## rocksalt HfN (001) surface [No. 225], film thickness 18.0 Å
DFT-LDA results
density of states within about 0.2 eV of the Fermi energy: 0.294 states/eV per atom

## monoclinic AuIn2Sb2 (001) surface [No. 13], film thickness 11.4 Å
GGA-PBEsol results
density of states within about 0.2 eV of the Fermi energy: 0.344 states/eV per atom

## orthorhombic Ni2GeSi [No. 25]
GGA-PBE results
density of states within about 0.2 eV of the Fermi energy: 0.318 states/eV per atom
mean Fermi velocity ⟨vF⟩: 5.745 10⁵ m/s

## ThAl2 [P6/mmm], (11-20) surface, 6.6 Å film
r2SCAN meta-GGA results
density of states within about 0.2 eV of the Fermi energy: 0.936 states/eV per atom

## TiS2 [P-3m1]
SCAN results
remark: doubtful
density of states within about 0.2 eV of the Fermi energy: 0.098 states/eV per atom

## L12 PtCu3 (111) surface, film thickness 8.6 Å
GGA-PBEsol results
density of states within about 0.2 eV of the Fermi energy: 0.386 states/eV per atom

## B11 ZrAg (100) surface, film thickness 6.9 Å
GGA-PBEsol results
density of states within about 0.2 eV of the Fermi energy: 0.942 states/eV per atom

## TaWMo2 [Fm-3m], (110) surface, 9.1 Å film
GGA-PBEsol results
density of states within about 0.2 eV of the Fermi energy: 0.746 states/eV per atom

## monoclinic MoSeTe [No. 6], 2D sheet, 1L
DFT-LDA results
density of states within about 0.2 eV of the Fermi energy: 0.305 states/eV per atom

## hexagonal TiAl [No. 187]
GGA-PBE results
density of states within about 0.2 eV of the Fermi energy: 1.224 states/eV per atom
mean Fermi velocity ⟨vF⟩: 2.964 10⁵ m/s

## WC-type NbN (11-20) surface, film thickness 8.8 Å
rVV10 results
density of states within about 0.2 eV of the Fermi energy: 0.553 states/eV per atom

## orthorhombic MgZn (100) surface [No. 59], film thickness 9.3 Å
GGA-PBEsol results
remark: doubtful
density of states within about 0.2 eV of the Fermi energy: 0.264 states/eV per atom